N2H4 adsorbed on Mo(110) with a precoverage of 12.5 CO nm⁻², slab cell with a surface area of 1.12 nm² by rev-vdW-DF2 → nearest surface Mo distance from adsorbate N 2.28 angstrom, N–H bond length in the adsorbate 1.03 angstrom, N–N bond length in the adsorbate 1.46 angstrom